First-principles data

compound	system	functional	remark	energy of the segregated solute minus that of the solute on a substitutional site in bulk Mo [eV]
Re at the Σ19 (116)[1-10] symmetric tilt grain boundary in bcc Mo	substituting for Mo 3.1 Å from the boundary plane, one solute atom per 0.61 nm²	r²SCAN	this method missed its lab check	-0.17